Within r2SCAN, a neutral Zn-on-Te antisite (next to 3 Cd and 1 Zn) in Cd4Zn4S5Te3 (P3m1) (48-atom cell, from the pure elements) is found to have a defect formation energy of 2.13 eV.

Within r2SCAN, layered antiperovskite I2Na4O is found to have an E_form of -1.52 eV/atom.

Within optB88-vdW, a substitutional Sc impurity at the Zr site (Sc_{Zr}) (8-fold site) in Ge4Zr5 (P63/mcm, #193) (1-in-20 replacement) (remark: doubtful: it includes the strain energy of another functional's geometry) is found to have a substitution energy of 0.17 eV.

A substitutional Pb impurity at the Sn site (Pb_{Sn}) (next to 4 Ge) in Ge9SiSn2 (Cm, #8) (1-in-4 replacement) was studied in SevenNet-l3i5 (machine-learned potential), where its substitution energy equals 0.63 eV.

The (0001) surface of YZr3 (P63/mmc, #194) (t_film = 7.8 Å) was studied in PET-OMat-S (machine-learned potential), where its specific surface energy equals 1.39 J/m².

Within LDA, BaCa2Mg9 (R-3m, #166) is found to have a near-Fermi-level density of states (DOS, window half-width ≈ 0.4 eV) of 0.643 states/eV per atom.

Hf4RhIn (P4/mmm) was studied in PET-OMat-S (machine-learned potential), where its frequency of the lowest Γ-point optical mode (negative values denote imaginary frequencies) equals 56.33 cm^-1.

Within r2SCAN, a neutral Sb monovacancy (V_{Sb}) in La5Pb3Sb (P63/mcm, #193) (calculated in a cell of 36 atoms) is found to have a mean outward displacement of first-shell atoms from the defect site of 0.016 Å and a maximum displacement of a host atom from its unrelaxed position of 0.197 Å.

Within r2SCAN+SOC, neutral F at an interstitial site (F_{i}) in AsGa2In2N3 (Cm, #8) (32-atom simulation cell, with respect to the elemental phases) (remark: doubtful: it includes the strain energy of another functional's geometry) is found to have a defect formation energy of -3.36 eV.

Within r2SCAN, a substitutional Mg impurity at the Bi site (Mg_{Bi}) (site 1 of 2) in beta-BiO4Ta (1-in-4 replacement) is found to have a net spin magnetic moment per cell of 1 μB and a maximum atom-resolved spin moment of 0.216 μB.

Within HSE06, In5Ir2 (C2/c, #15) (remark: doubtful: it includes the strain energy of another functional's geometry) is found to have an E_form of -0.30 eV/atom.

A neutral C monovacancy (V_{C}) (site 2 of 2) in C3Si7 (I-4m2, #119) (50-atom simulation cell, C-rich chemical potentials) was studied in PET-OMat-S (machine-learned potential), where its defect formation energy equals 3.45 eV.